Crystal & Space group & Theory & Computed band gap [eV] \\
\hline
Li3Ni4FeO8 & I4/mmm & r2SCAN+U & 0.00 \\
Ba$_{2}$AlSbO$_{6}$ & Fm-3m & DD-r2SCANH with spin-orbit coupling & 4.46 \\